compound; symmetry; functional; result
MgCrF5; P21/c; r2SCAN+U; "Vzz at the Mg nucleus 2.12 ×10²¹ V/m²; (Vxx − Vyy)/Vzz at the Mg site 0.95; Mg quadrupolar coupling constant CQ (absolute value) 10.2 MHz; highest ν_NQR(Mg) 2.72 MHz; Vzz at the Cr nucleus 4.54 ×10²¹ V/m²; (Vxx − Vyy)/Vzz at the Cr site 0.12"
cubic Pd6Y2B; Fm-3m; r²SCAN; "average Bader charge of Y 1.80 e; average Bader charge of Pd -0.62 e; average Bader charge of B 0.14 e"
hexagonal GaSrSi; P63/mmc; r²SCAN; "plasma frequency ωp 3.96 eV; rms band velocity at the Fermi level 6.52 ×10⁵ m/s; figure of merit ρ0λ 20.9 ×10⁻¹⁶ Ω m²; minimum unscreened plasma frequency 3.00 eV; maximum plasma frequency 4.36 eV; ρλ product along the best axis 17.2 ×10⁻¹⁶ Ω m²"
hexagonal Bi2RhSc6; P-62m; r²SCAN; "partial DOS of Sc 3d states at EF per eV and Sc atom 0.71; partial DOS of Rh 4d states at EF per eV and Rh atom 0.21; partial DOS of Bi 6s states at EF per eV and Bi atom 0.009; partial DOS of Bi 6p states at EF per eV and Bi atom 0.059"
hexagonal BiHf2P; P63/mmc; r²SCAN; "plasma frequency ωp 2.48 eV; rms band velocity at the Fermi level 4.65 ×10⁵ m/s; figure of merit ρ0λ 41.9 ×10⁻¹⁶ Ω m²; minimum unscreened plasma frequency 2.35 eV; maximum plasma frequency 2.55 eV; ρλ product along the best axis 39.6 ×10⁻¹⁶ Ω m²"
triclinic C12H20CoN2O12; P-1; HSE06; calculated bandgap 3.29 eV
TaPd2Au6; C2/m; r²SCAN; calculated bandgap 0.00 eV
cubic Cs3AsS4; I-43m; r²SCAN; r2SCAN Eg w/o SOC 2.66 eV
MgAlON; Pca21; r²SCAN; "Al quadrupolar coupling constant CQ (absolute value) 7.44 MHz; highest ν_NQR(Al) 2.22 MHz; Vzz at the O nucleus 1.60 ×10²¹ V/m²; (Vxx − Vyy)/Vzz at the O site 0.27; O quadrupolar coupling constant CQ (absolute value) 0.991 MHz; highest ν_NQR(O) 0.293 MHz"
orthorhombic ZnLaSi; Pmmm; r²SCAN; absorptive part ε2 of the interband dielectric function averaged from 800 to 2500 nm 19
monoclinic Sr2CuP2O8; C2/m; HSE06; calculated bandgap 4.20 eV
monoclinic RuLaSr2O6; C2/m; r²SCAN; "number of electrons in occupied 5d states per La atom 1.3; barycentre of the filled part of the La 5d band referenced to the valence band edge Ev -2.90 eV; number of electrons in occupied 4f states per La atom 0.3; barycentre of the filled part of the La 4f band referenced to the valence band edge Ev -1.88 eV; number of electrons in occupied 4d states per Ru atom 5.5; barycentre of the filled part of the Ru 4d band referenced to the valence band edge Ev -4.05 eV"